Computed values

With RPBE, we obtain for substitutional Ru on Si sites at the (112)[1-10] symmetric tilt grain boundary of C11b-WSi2 (Γ = 1/0.82 atoms/nm²) (remark: not checked against measurements) a solute-induced change in the work of separation per solute atom in the Rice-Wang model, lowest-energy site on either fracture surface (negative = embrittling) of -0.03 eV.
With transition-state theory with Eckart tunneling on ωB97M-V//ωB97X-D3(BJ), we obtain for Mo(CH2CHCHCH2)2 + H2O → MoH(CH2CHCHCH2)2(OH) (gas phase, oxidative addition) (remark: this method missed its lab check on rates; needs a change of spin, so may be far slower; another path, which needs no crossing of spins, may set the rate; may be far slower at low pressure) a log10 of the high-pressure-limit rate constant (cm³ molecule⁻¹ s⁻¹) for the singlet pathway at 100 °C of -23.5, a log10 of the high-pressure-limit rate constant (cm³ molecule⁻¹ s⁻¹) for the singlet pathway at 200 °C of -21.7, a log10 of the high-pressure-limit rate constant (cm³ molecule⁻¹ s⁻¹) for the singlet pathway at 300 °C of -20.4 and a log10 of the high-pressure-limit rate constant (cm³ molecule⁻¹ s⁻¹) for the singlet pathway at 400 °C of -19.5.
With harmonic transition-state theory on r2SCAN+rVV10//rev-vdW-DF2, we obtain for the dissociation of adsorbed N2H4 into adsorbed NH2NH and H on Cl-precovered Mo(321) (7.2 Cl atoms per nm²) (1.11 nm² surface supercell) (remark: the same calculation in rev-vdW-DF2 missed its lab check on clean surfaces' barriers; any barrier to entering the layer is left out) a log10 γ (reaction probability per gas-phase collision with the surface, no blocking by the layer, 300 °C) of 0.0.
With LAK with a full core hole on r2SCAN geometries, we obtain for the mean spectrum of 8 random O atoms in amorphous Ga-Zn-O with Ga:Zn = 2:1 (defect-free, melt-quenched sample 2, broadened by 1 eV, energy scale aligned to the experimental peak of ZnO) (remark: such values missed their lab check; a learned potential made the glass) an O K-edge absorption threshold (taken at a cross-section of 0.25 Mb) of 532.40 eV, a centroid energy of the O K-edge absorption spectrum between 528 and 548 eV of 538.65 eV and a photon energy at the only peak of the oxygen K-edge X-ray absorption spectrum of 535.0 eV.
With HSE06, we obtain for Te substituting for O in bixbyite In2O3 (Ia-3) (total spin moment of 0 μB in the +4 charge state and 1 μB in the +3 charge state) (remark: it has rearranged away from the named sites; one charge is never the lowest (negative U); such values missed their lab check) a ΔE_rel at q = +4, initial geometry q = +3 of 1.20 eV, a Huang–Rhys factor S for relaxation in charge state +4 from the geometry of charge state +3 of 51, an effective phonon energy ħΩ in charge state +4, along the +4/+3 configuration coordinate of 20 meV and an effective phonon energy ħΩ in charge state +3, along the +4/+3 configuration coordinate of 20 meV.
With PBE0-D3(BJ)//ωB97X-D3(BJ), we obtain for the gas-phase protolysis Hf(N(CH3)2)3Cp + CH3OH → Hf(N(CH3)2)2(CH3O)Cp + HN(CH3)2 (remark: the same calculation in ωB97M-V missed its lab check on activation energies; a lower saddle may exist) an enthalpy of activation at 298 K (singlet pathway, from separated reactants) of -21.9 kJ/mol.
Calculations on a Si vacancy with added 3 H near the interface of pseudomorphic Si0.75Ge0.25 on Si(001) (in the Si0.75Ge0.25, 3.4 Å away from interface 1) with HISS (remark: one site in one model; a nearby site is lower; a lower state of another sort isn't counted; not checked against measurements) yield an Eb relative to 3 free H atoms (positive if bound), at fixed charge q = 0 of 9.48 eV, an Eb relative to 3 free H atoms (positive if bound), at fixed charge q = -1 of 9.32 eV and an E_bind (positive = bound) referenced to 3 H atoms in vacuum, EF = (E_VBM + E_CBM)/2 of Si0.75Ge0.25 of 9.48 eV.
Calculations on Nb(CH3)3Cl2 + N2H4 → Nb(NH2NH)(CH3)2Cl2 + CH4 (gas-phase protonolysis) with PBE0-D3(BJ)//ωB97X-D3(BJ) (remark: the same calculation in ωB97M-V missed its lab check on transition metals' reaction enthalpies) yield a ΔH of reaction at 298 K of -157.5 kJ/mol.
With r2SCAN+rVV10, we obtain for the etch step (*Si)(*SiH)2Si• + CF3I(g) → (*Si)(*SiH)2SiI + CF3(g) (the dangling bond taking I from CF3I) on (110)-oriented silicon in which every top surface atom carries one H atom (1.25 nm² supercell) (remark: its k-points omit Γ, so the gap may be too wide) a highest occupied level of the slab relative to the vacuum level before reaction of -5.07 eV, a slab conduction band minimum (CBM) including surface states, relative to vacuum, before reaction of -3.87 eV, a slab HOMO energy vs. vacuum after reaction, with any gas-phase product removed of -5.46 eV and a bottom of the slab's unoccupied states relative to vacuum at the end of the step, with any evolved gas removed of -3.39 eV.
Calculations on gaseous AlBr3(C2H4) (name: tribromo(ethylene)aluminium) with binary-encounter-Bethe (BEB) theory on G0W0 levels//ωB97X-D3(BJ) (remark: not checked against measurements) yield a k_ion (Maxwellian electrons, kBT = 2 eV) of 6.2e-16 m³/s, a k_ion (Maxwellian electrons, kBT = 3 eV) of 5.3e-15 m³/s, a k_ion (Maxwellian electrons, kBT = 5 eV) of 3.4e-14 m³/s and a k_ion (Maxwellian electrons, kBT = 10 eV) of 1.6e-13 m³/s.
With RPBE on r2SCAN geometries, we obtain for Y_W in a-Ni55W45 (averaged over the different sites) (remark: not checked against measurements; a learned potential made the glass; only 1 site gave a value; sites were chosen for an easy hop of the host's atom) a solute–vacancy binding energy for an adjacent W vacancy (positive = attraction) of 0.83 eV.
With PBEsol ΔSCF on r2SCAN+rVV10 geometries, we obtain for a surface O atom (bonded to H and Si, and to Mn of the adsorbate; level with the adsorbate-free surface's top heavy atom) beside the adsorbed product of the step O-Mn(EtCp)* + H2S → O-Mn(SH)* + EtCpH (earlier: Mn(EtCp)2 binds at O-H and loses EtCp as EtCpH) on SiO2(101) (α-cristobalite, single SiOH: 4.9 nm⁻²) (adsorbed at an areal density of 0.61/nm²) (remark: its lab check passed, but had no case like this; the product may have lower forms) an O 1s core ionization energy (relative to the vacuum level of the surface with no adsorbate, calibrated using one experimental peak) of 538.98 eV and an O 1s chemical shift referenced to the substrate's own O 1s line of 1.04 eV.